First-principles data

ZnNiGd (P-62m, hexagonal); GGA-PBE; G-modulus 31 GPa; modulus of elasticity in tension 83 GPa
Cr5Al3O12 (R3, rhombohedral); r²SCAN+U; G-modulus 137 GPa; modulus of elasticity in tension 345 GPa
Pt6ScTmB2 (P4mm, tetragonal); GGA-PBE; G-modulus 47.4 GPa; modulus of elasticity in tension 131 GPa
BePdSc (Pnma, orthorhombic); r²SCAN; G-modulus 42 GPa; modulus of elasticity in tension 112 GPa
BaB2O4 (C2/c, monoclinic); r²SCAN; G-modulus 28 GPa; modulus of elasticity in tension 74 GPa; vs experiment: BaB2O4 (phase not stated): shear modulus 11 GPa, Young's modulus 30 GPa
AgCsTe (P63/mmc, hexagonal); r²SCAN+rVV10; G-modulus 15.6 GPa; modulus of elasticity in tension 39.4 GPa
Mo5O14Cl2 (Cm, monoclinic); r²SCAN+rVV10; G-modulus 32 GPa; modulus of elasticity in tension 75 GPa
ThCl2F2 (C2/m, monoclinic); r²SCAN+rVV10; G-modulus 15.5 GPa; modulus of elasticity in tension 39.8 GPa